Calculations on the orthorhombic CaO3Sn(110) surface (space group Cmcm, No. 63) (12.0 Å thick film) with r2SCAN yield an E_vac − E_CBM of 3.6 eV.